With PBE+D3(BJ), we obtain for Ga₂In₂SSe₃ [P3m1] (+2% biaxial strain in the (0001) plane, other dimensions held) a ⟨d_NN⟩ of 2.562 Å, a shortest Se–neighbor distance in the first coordination shell of 2.528 Å and a first-shell Se bond distance (max.) of 2.636 Å.